Simulation summary

* HfSn3S5Se2Te [P1, No. 1]: DFT (PBE) energy relative to the composition-weighted average of Sn4S5Se2Te and Hf4S5Se2Te in their Cm forms 30.07 meV per atom